Computed values

CrN₄Ti₃ [Pmmm], point defect Vac_Ti[0] (site 1 of 2), 32-atom cell, from the pure elements by HSE06 (remark: doubtful: it includes the strain energy of another functional's geometry) -> E_form 3.41 eV
MoSe₄V [Pmma] by r2SCAN+D3(BJ) -> theoretical Eg 0.00 eV
Fe2Co3Ni2 [C2/m], (100) surface, 11.5 Å film by HSE06 -> theoretical Eg 0.00 eV
Ti5Pd3 [P4/mmm], (110) surface, 10.2 Å film by SevenNet-0 (machine-learned potential) -> surface energy per unit area 1.52 J/m^2
Br₆Cs₂HgSn [Fm3̄m], point defect Vac_Sn[0], 40-atom cell by r2SCAN (remark: doubtful: the moment doesn't fit the electron count, so bands are partly filled on this k-mesh) -> net spin magnetisation per cell 1 μ_B, maximum atom-resolved spin moment 0.074 μ_B
Sn3GeSi2N8 [R3m], neutral Sn-on-Si antisite (4-fold site), 28-atom cell by GW (G₀W₀@r2SCAN) -> theoretical maximum gap around the Fermi energy 2.320 eV, theoretical E_LUMO − E_HOMO 2.320 eV
Ba2YS3 [C2/m], (010) surface, 18.9 Å film by HSE06 -> density of electronic states g(E) within roughly 0.2 eV on either side of the Fermi level 0.283 states/eV per atom
La₂STe₂ [Cmc2₁], point defect Sb_Te (10-fold site), 1 in 12 by HSE06 -> lattice parameter a 4.556 Å, lattice parameter b 17.70 Å, unit-cell edge length c 8.275 Å, average distance from the dopant site to its 10 nearest neighbors 3.529 Å, relative change in volume per atom 0.026 %
ClNU [P4/nmm], (100) surface, 3.8 Å film by PBEsol (remark: doubtful) -> density of electronic states g(E) within roughly 0.2 eV on either side of the Fermi level 1.834 states/eV per atom, DOS spin polarization near EF 100 %
MnCo2Si [P4/mmm], Al substituting for Si, 1 in 8 by PBEsol -> density of electronic states g(E) within roughly 0.4 eV on either side of the Fermi level 0.421 states/eV per atom, DOS spin polarization near EF 60.80 %, net spin magnetisation per cell 39.01 μ_B, maximum atom-resolved spin moment 2.905 μ_B
K₃NbO₉Ta₂ [Cmmm], point defect Vac_Ta[0], 30-atom cell by DD-RSH-CAM (remark: doubtful) -> theoretical maximum gap around the Fermi energy 1.584 eV
Ga2Te5 [I4/m] by PBEsol+D3(BJ) -> atomic volume 28.0 Å^3/atom
Mo₂S₈TiW [P3m1], point defect Vac_S[0] (site 2 of 8), 36-atom cell by r2SCAN+D3(BJ) -> density of electronic states g(E) within roughly 0.4 eV on either side of the Fermi level 0.181 states/eV per atom
Hf₃N₆Nb₂Zr [P6̄m2], point defect Nb_Hf[0] (site 2 of 2), 48-atom cell, from the pure elements by r2SCAN -> E_form 1.29 eV
CuNiSn₆ [R3̄] by MGGAC -> theoretical Eg 0.00 eV
Cl₆SrTh [R3̄] by PBEsol -> wavenumber of the lowest-lying optical phonon at the Brillouin zone centre (negative if imaginary) 47.01 cm^-1, ε∞ (isotropic average) 2.970, n_avg (long-wavelength limit, mean over directions) 1.723, linear birefringence (e-ray index minus o-ray index) 0.011